Computed values

Compound	Space group	Case	Functional	net spin moment [μ_B/atom]
VMoSe₃Te	P3m1, no. 156	in the unit cell of TaMoSe₃Te	rVV10	0.2